Simulation summary

formula  case  method  remark  ⁶⁹Ga isotropic hyperfine coupling [MHz]  b(⁶⁹Ga) (axial hf term, A∥ = a + 2b) [MHz]
alpha-GaN  pair made of an As-for-N substitution and a Fe-for-Ga substitution, charge +1, spin 2, about C3v symmetry, nucleus: Ga with 3 N at 1.92 to 1.93 Å and 1 As at 2.32 Å, 3.83 Å from the atom with the most spin, mean of 3 alike  DD-PBE0 on HSE06 geometries  may be spin-contaminated; the isotropic part lacks core polarization  7.47  1.03